Calculated properties

PW91 predicts that hexagonal iron monosilicide (FeSi) [P6/mmm, No. 191] has a DOS within ~0.2 eV of EF of 0.709 states/eV per atom, a DOS spin polarization near EF of -61.64 % and a maximum site-projected spin moment of 1.210 μ_B.

r²SCAN gives monoclinic Ti3PtSi4 [Pm, No. 6] a DOS within ~0.2 eV of EF of 0.572 states/eV per atom.

GGA-PBE predicts that tetragonal Y2PdZnSn4 [P4/mmm, No. 123] (cell parameters taken from Y2PdCdSn4) has a DOS within ~0.2 eV of EF of 0.440 states/eV per atom.

r²SCAN gives NiAs-type nickel bismuthide (uniaxial ε_[0001] = +2%, ε⊥ = 0) a DOS within ~0.2 eV of EF of 0.620 states/eV per atom, an average vF of 6.428 10⁵ m/s, a strain-induced change in total energy of 3.170 meV/atom and a uniaxial stress σ (positive in tension) of 2.603 GPa.